First-principles data

harmonic transition-state theory on RPBE//rev-vdW-DF2 predicts that Al(N(CH3)2)(acac)_ads → Al(N(CH3)2)_ads + acac_ads on an Al3Sc(111) slab with a mixed Al/Sc surface layer (acac: acetylacetonate) (remark: DFT didn't follow the whole path) has a 200 °C forward rate constant, log10(k/s⁻¹) of -0.5, a 300 °C forward rate constant, log10(k/s⁻¹) of 1.9, a 400 °C forward rate constant, log10(k/s⁻¹) of 3.6 and a base-10 logarithm of the per-site reverse rate constant in s⁻¹ at 300 °C and unit coverages of 1.6.
harmonic transition-state theory on r2SCAN+rVV10//rev-vdW-DF2 predicts that the decomposition of chemisorbed or physisorbed RhCl2 to surface-bound RhCl and Cl on Al/Rh-terminated RhAl(110) (remark: the same calculation in rev-vdW-DF2 missed its lab check on barriers) has a 200 °C forward rate constant, log10(k/s⁻¹) of 9.3, a 300 °C forward rate constant, log10(k/s⁻¹) of 10.0, a 400 °C forward rate constant, log10(k/s⁻¹) of 10.4 and a base-10 logarithm of the per-site reverse rate constant in s⁻¹ at 300 °C and unit coverages of 11.1.
harmonic transition-state theory on optB88-vdW//rev-vdW-DF2 predicts that splitting of CH2NCH* into CH2* + HCN* on the mixed hafnium/nitrogen-terminated HfN(100) surface (remark: the same calculation in rev-vdW-DF2 missed its lab check on barriers; the program warned about an electronic state) has a 200 °C forward rate constant, log10(k/s⁻¹) of 5.9, a 300 °C forward rate constant, log10(k/s⁻¹) of 7.2, a 400 °C forward rate constant, log10(k/s⁻¹) of 8.1 and a base-10 logarithm of the per-site reverse rate constant in s⁻¹ at 300 °C and unit coverages of 4.2.
harmonic transition-state theory on r2SCAN+rVV10//rev-vdW-DF2 gives loss of one I atom from adsorbed SiI2 to the surface, forming SiI* and I*, on Si-terminated NbSi2(10-12) (remark: the same calculation in rev-vdW-DF2 missed its lab check on barriers; the surface itself rearranges) a 200 °C forward rate constant, log10(k/s⁻¹) of 9.7, a 300 °C forward rate constant, log10(k/s⁻¹) of 10.2 and a 400 °C forward rate constant, log10(k/s⁻¹) of 10.6.